First-principles data

a free-standing (111) film of 5 cation layers cut from polar orthorhombic (Pca21) Hf0.5Zr0.5O2, polar axis c, Hf and Zr in alternate planes, with 5 H2O taken up on each face per 45 Å² cell by one-shot HSE06 on r2SCAN+rVV10 orbitals and geometries (remark: not checked against measurements; some molecules are loosely bound and turn easily; sensitive to the arrangement of H) → shift in bulk-based ionization potential from the bare-slab value (averaged over both surfaces) -1.41 eV
a free-standing (111) film of 5 cation layers cut from monoclinic (P21/c) HfO2, with 3 NH3 taken up on each face per 49 Å² cell by one-shot HSE06 on r2SCAN+rVV10 orbitals and geometries (remark: not checked against measurements; sensitive to the arrangement of H) → shift in bulk-based ionization potential from the bare-slab value (averaged over both surfaces) -2.89 eV
unsupported 4-cation-layer (111) slab cleaved from ferroelectric o-ZrO2 (Pca21), P along [001], double-sided H2O adsorption (4 per face) with 1 H⁺ removed at P+ and re-adsorbed at P−, all per 46 Å² cell by one-shot HSE06 on r2SCAN+rVV10 orbitals and geometries (remark: not checked against measurements; some molecules are loosely bound and turn easily; sensitive to the arrangement of H) → shift in bulk-based ionization potential from the bare-slab value (averaged over both surfaces) -1.54 eV
free-standing rutile (P42/mnm) GeO2(101) slab with 6 cation layers, 2 by 1 cell, each surface having taken up 2 H2O for every 46 Å² by one-shot HSE06 on r2SCAN+rVV10 orbitals and geometries (remark: not checked against measurements; sensitive to the arrangement of H) → shift in bulk-based ionization potential from the bare-slab value (averaged over both surfaces) -0.47 eV
freestanding (110)-oriented cubic fluorite CeO2 (Fm-3m) film 8 cation layers thick, adsorbate density 2 HF/42 Å² on each face by one-shot HSE06 on r2SCAN+rVV10 orbitals and geometries (remark: not checked against measurements; sensitive to the arrangement of H) → shift in bulk-based ionization potential from the bare-slab value (averaged over both surfaces) 2.24 eV
free-standing rutile (P42/mnm) TiO2(101) slab with 6 cation layers, 2 by 1 cell, each surface having taken up 5 H2O for every 50 Å² by one-shot HSE06 on r2SCAN+rVV10 orbitals and geometries (remark: not checked against measurements; some molecules are loosely bound and turn easily; sensitive to the arrangement of H) → shift in bulk-based ionization potential from the bare-slab value (averaged over both surfaces) -0.89 eV
free-standing α-Ga2O3(0001) slab (corundum, R-3c) with 6 cation layers, Miller indices referred to a 5.0 × 5.0 × 13.4 Å cell, 1 HF adsorbed per 22 Å² surface cell on each side by one-shot HSE06 on r2SCAN+rVV10 orbitals and geometries (remark: not checked against measurements; sensitive to the arrangement of H) → shift in bulk-based ionization potential from the bare-slab value (averaged over both surfaces) 2.52 eV
a free-standing (100) film of 6 cation layers cut from θ (C2/m) Al2O3, indexed on a 11.8 × 2.9 × 5.6 Å cell, 2×1 cell, with 2 HCl taken up on each face per 33 Å² cell by one-shot HSE06 on r2SCAN+rVV10 orbitals and geometries (remark: not checked against measurements; some molecules are loosely bound and turn easily; sensitive to the arrangement of H) → shift in bulk-based ionization potential from the bare-slab value (averaged over both surfaces) 1.97 eV